Computed values

When a free-standing (112) film of 6 cation layers cut from anatase (I41/amd) TiO2 (with 3 H2O taken up on each face per 29 Å² cell) is calculated with LDA on r²SCAN+rVV10 geometries (remark: not checked against measurements; these methods wrongly put other TiO2 phases below rutile), the total energy referenced to the bulk P42/mnm rutile phase and isolated H$_2$O molecules (T = 0 K) is -372.1 meV per cation and the energy of the bulk counterpart above bulk rutile (P42/mnm) is -35.8 meV per cation.